formula, symmetry, system, method, remark, result
Hf5Si3, P6_3/mcm, interstitial oxygen atom (O_i), DFT-r2SCAN, -, binding energy of one added O atom 5.54 eV; volume that one added O atom takes up -3.2 Å³; change of the cell's net moment with one O atom added 0.00 μB
TiGeAs, P4/nmm, interstitial oxygen atom (O_i), DFT-r2SCAN, -, binding energy of one added O atom 1.21 eV; volume that one added O atom takes up 14.7 Å³; change of the cell's net moment with one O atom added 0.00 μB
Ti2Os3Ge, P-3m1, interstitial oxygen atom (O_i), DFT-r2SCAN, -, binding energy of one added O atom 0.44 eV; volume that one added O atom takes up 9.9 Å³; change of the cell's net moment with one O atom added 0.00 μB
Ca3Ga, Pnma, interstitial oxygen atom (O_i), DFT-r2SCAN, in a cell of 16 atoms, binding energy of one added O atom 5.98 eV; volume that one added O atom takes up -14.5 Å³